{"compound": "ZrV2S4Te2", "space_group": "No. 164", "method": "DFT-LDA", "remark": "doubtful: it includes the strain energy of another functional's geometry", "formation enthalpy [eV/atom]": -1.04}
{"compound": "BiCaSeS", "space_group": "No. 160", "method": "TPSS", "remark": "doubtful: it includes the strain energy of another functional's geometry", "formation enthalpy [eV/atom]": -1.02}
{"compound": "Hg6Mg2S5Se3", "space_group": "No. 156", "method": "r2SCAN meta-GGA", "remark": "doubtful", "formation enthalpy [eV/atom]": -0.54}
{"compound": "ZnBeSe2", "space_group": "No. 9", "method": "DFT (PBEsol)", "remark": "doubtful: it relaxed to a cell whose proportions differ from the given one's by over 8%", "formation enthalpy [eV/atom]": -0.72}
{"compound": "SnReSe4", "space_group": "C2/m", "method": "r2SCAN meta-GGA", "remark": "doubtful: it includes the strain energy of another functional's geometry", "formation enthalpy [eV/atom]": -0.26}
{"compound": "CsKSn2As2", "space_group": "P3m1", "method": "HSE06 hybrid DFT", "remark": "doubtful: it includes the strain energy of another functional's geometry", "formation enthalpy [eV/atom]": -0.42}
{"compound": "CdK2SiTe4", "space_group": "No. 121", "method": "MS1", "remark": "doubtful: it includes the strain energy of another functional's geometry", "formation enthalpy [eV/atom]": -0.65}
{"compound": "IrBaF6", "space_group": "No. 166", "method": "SOGGA", "remark": "doubtful: it includes the strain energy of another functional's geometry", "formation enthalpy [eV/atom]": -2.40}
{"compound": "TaCr2Ga", "space_group": "P4/mmm", "method": "SCAN", "formation enthalpy [eV/atom]": -0.12}
{"compound": "Fe4Au2Pd", "space_group": "No. 65", "method": "r2SCAN meta-GGA", "remark": "doubtful: it includes the strain energy of another functional's geometry", "formation enthalpy [eV/atom]": 0.04}
{"compound": "Co3Pt5", "space_group": "Pmm2", "method": "SevenNet-0 (machine-learned potential)", "formation enthalpy [eV/atom]": 0.04}
{"compound": "Al3In2AsSb4", "space_group": "No. 160", "method": "r2SCAN+D3(BJ)", "formation enthalpy [eV/atom]": -0.25}
{"compound": "B4NP2As", "space_group": "No. 25", "method": "r2SCAN meta-GGA", "formation enthalpy [eV/atom]": -0.19}
{"compound": "Pd7Ti", "space_group": "No. 187", "method": "vdW-DF2", "remark": "doubtful: it includes the strain energy of another functional's geometry", "formation enthalpy [eV/atom]": -0.20}
{"compound": "AlCo3W2", "space_group": "No. 123", "method": "PET-OMat-S (machine-learned potential)", "formation enthalpy [eV/atom]": -0.18}
{"compound": "BiSn2SbSe5", "space_group": "No. 36", "method": "r2SCAN meta-GGA", "formation enthalpy [eV/atom]": -0.29}
{"compound": "ScLiSe2", "space_group": "No. 156", "method": "RPA@r2SCAN", "remark": "doubtful: it includes the strain energy of another functional's geometry", "formation enthalpy [eV/atom]": -1.78}
{"compound": "Cu2SiSe3", "space_group": "No. 14", "method": "HSE06 hybrid DFT", "formation enthalpy [eV/atom]": -0.39}
{"compound": "AgScInAl", "space_group": "Pmmm", "method": "RPA@r2SCAN", "formation enthalpy [eV/atom]": -0.29}
{"compound": "TiCdCu2SeS3", "space_group": "No. 1", "method": "SevenNet-l3i5 (machine-learned potential)", "formation enthalpy [eV/atom]": -0.66}
{"compound": "Cr8Mo", "space_group": "No. 139", "method": "DFT (PBEsol)", "formation enthalpy [eV/atom]": 0.04}
{"compound": "Bi2MgLa", "space_group": "No. 139", "method": "SevenNet-0 (machine-learned potential)", "formation enthalpy [eV/atom]": -0.66}
{"compound": "Pd2GeS6", "space_group": "No. 12", "method": "r2SCAN meta-GGA", "remark": "doubtful: it includes the strain energy of another functional's geometry", "formation enthalpy [eV/atom]": -0.29}
{"compound": "Rh3IrZr4As4", "space_group": "No. 215", "method": "HSE06 hybrid DFT", "remark": "doubtful: it includes the strain energy of another functional's geometry", "formation enthalpy [eV/atom]": -1.28}
{"compound": "K5HBr4", "space_group": "No. 166", "method": "LAK", "remark": "doubtful: it includes the strain energy of another functional's geometry", "formation enthalpy [eV/atom]": -1.74}
{"compound": "NbMo2C2", "space_group": "R-3m", "method": "r2SCAN meta-GGA", "formation enthalpy [eV/atom]": -0.32}
{"compound": "C10H15N3S8", "space_group": "P1", "method": "DFT-LDA", "remark": "doubtful: it includes the strain energy of another functional's geometry", "formation enthalpy [eV/atom]": -0.12}
{"compound": "Sr2SnS3", "space_group": "C2/c", "method": "MACE-MPA-0 (machine-learned potential)", "formation enthalpy [eV/atom]": -1.56}
{"compound": "P2TeSe8", "space_group": "No. 12", "method": "DFT-LDA", "remark": "doubtful: it includes the strain energy of another functional's geometry", "formation enthalpy [eV/atom]": 0.16}
{"compound": "MgGeBi2", "space_group": "No. 123", "method": "PET-OMat-S (machine-learned potential)", "formation enthalpy [eV/atom]": 0.13}
{"compound": "Ge2Sn2STe3", "space_group": "No. 123", "method": "PET-OMAD-S (machine-learned potential)", "formation enthalpy [eV/atom]": -0.18}
{"compound": "Co3ZrV2", "space_group": "No. 123", "method": "DFT (PBEsol)", "formation enthalpy [eV/atom]": -0.18}